First-principles data

A neutral Br monovacancy (V_{Br}) in a sheet of Br₃Y (32-atom cell, Br-rich) was studied in GGA-PBEsol (remark: doubtful: the cell's symmetry or starting geometry may have kept it from a lower structure), where its formation energy equals 4.11 eV.
Within SCAN+rVV10, a neutral Ge vacancy (next to 2 Ge, 1 Mo and 5 Pt) in MoPt2SiGe2 (Pmc21) (24-atom cell, from the pure elements) (remark: doubtful: it includes the strain energy of another functional's geometry) is found to have a formation energy of 2.65 eV.
A neutral Ba monovacancy (V_{Ba}) in BaInO₅Ta (C2/c) (32-atom cell, from the pure elements) was studied in GGA-PBEsol, where its formation energy equals 9.62 eV.
Within PET-OMat-S (machine-learned potential), a neutral Se monovacancy (V_{Se}) (site 2 of 3) in CdS₃Se₃Zn₅ (Cm) (36-atom cell, from the pure elements) is found to have a formation energy of 3.54 eV.
A neutral As monovacancy (V_{As}) (site 4 of 5) in Al₇As₅GaP₃ (Pm) (32-atom cell, from the pure elements) was studied in r²SCAN, where its formation energy equals 4.51 eV.
A neutral Co monovacancy (V_{Co}) in CoMn₄Ti₅ (P4/mmm) (40-atom cell, from the pure elements) was studied in r²SCAN (remark: doubtful), where its formation energy equals 2.20 eV.
A neutral Cu vacancy in Cu3SbSe4 (P-43m) (32-atom cell, from the pure elements) was studied in GGA-PBEsol, where its formation energy equals 0.66 eV.
A neutral Ti monovacancy (V_{Ti}) in Hf₃Pt₃Ti₂ (P6₃/mcm) (32-atom cell, from the pure elements) was studied in r²SCAN, where its formation energy equals 2.08 eV.
Neutral interstitial Cu (Cuᵢ) in CuK₂N₆O₁₂Pb (Fmmm) (44-atom cell, from the pure elements) was studied in LDA (remark: doubtful: it includes the strain energy of another functional's geometry), where its formation energy equals 0.98 eV.
A neutral In monovacancy (V_{In}) (next to 3 As and 1 S) in As₃In₅S₃ (Pm) (33-atom cell, from the pure elements) was studied in LDA (remark: doubtful: it includes the strain energy of another functional's geometry), where its formation energy equals 3.40 eV.
Within LDA, a neutral C monovacancy (V_{C}) (site 3 of 4) in C₃Si₂Zr (Pmm2) (48-atom cell, from the pure elements) (remark: doubtful: it includes the strain energy of another functional's geometry) is found to have a formation energy of -0.08 eV.
Within r²SCAN, neutral antisite Sb on the Si sublattice (Sb_{Si}) in SbSi₂Te₃Y₆ (P1̄) (36-atom cell, from the pure elements) is found to have a formation energy of -0.91 eV.
A neutral S monovacancy (V_{S}) (site 5 of 5) in Nb₂S₅Se₃W₂ (Cm) (24-atom cell, from the pure elements) was studied in PET-OMat-S (machine-learned potential) (remark: doubtful: it includes the strain energy of another functional's geometry), where its formation energy equals 2.49 eV.
A neutral C monovacancy (V_{C}) in CHfZr (P3m1) (27-atom cell, from the pure elements) was studied in LDA (remark: doubtful: it includes the strain energy of another functional's geometry), where its formation energy equals 2.93 eV.
A neutral B monovacancy (V_{B}) in Al₆As₇B (R3m) (56-atom cell, from the pure elements) was studied in r²SCAN, where its formation energy equals 0.52 eV.
Within HSE, a neutral interstitial Li atom (Liᵢ) in Ba₃O₇Sc₂ (I4/mmm) (60-atom cell, from the pure elements) (remark: doubtful: it includes the strain energy of another functional's geometry) is found to have a formation energy of -3.04 eV.
Within AM05, a neutral Sb monovacancy (V_{Sb}) (next to 1 Al and 3 Ga) in AlGa₂Sb₃ (Cm) (36-atom cell, from the pure elements) (remark: doubtful: it includes the strain energy of another functional's geometry) is found to have a formation energy of 2.77 eV.
Neutral antisite Te on the Se sublattice (Te_{Se}) in CdPb₂Se₂Te (Immm) (30-atom cell, from the pure elements) was studied in r²SCAN, where its formation energy equals 0.42 eV.
A neutral Mg vacancy in Ba2SrMgO (P4/mmm) (30-atom cell, from the pure elements) was studied in HSE (remark: doubtful: it includes the strain energy of another functional's geometry), where its formation energy equals 0.82 eV.
A neutral Cr monovacancy (V_{Cr}) (site 1 of 2) in Cr₂GeMnSe₆ (R3) (30-atom cell, from the pure elements) was studied in SevenNet-l3i5 (machine-learned potential), where its formation energy equals 1.42 eV.
Within BLYP, a neutral La-on-Sr antisite in SrLaSi3 (Cmcm) (30-atom cell, from the pure elements) (remark: doubtful: it includes the strain energy of another functional's geometry) is found to have a formation energy of -0.26 eV.
Within LDA, neutral antisite Sn on the Ge sublattice (Sn_{Ge}) (next to 3 Ge and 1 Sn) in Ge₃Sn₂ (I4₁) (30-atom cell, Sn-rich) (remark: doubtful: it includes the strain energy of another functional's geometry) is found to have a formation energy of -0.05 eV.
A neutral P monovacancy (V_{P}) (next to 1 Ga and 3 In) in GaIn₂P₃ (P2₁) (24-atom cell, from the pure elements) was studied in PBEsol+D3(BJ) (remark: doubtful: it includes the strain energy of another functional's geometry), where its formation energy equals 2.65 eV.
A neutral Au monovacancy (V_{Au}) in AsAuCa (P6₃mc) (24-atom cell, from the pure elements) was studied in GGA-PBEsol (remark: doubtful), where its formation energy equals 0.71 eV.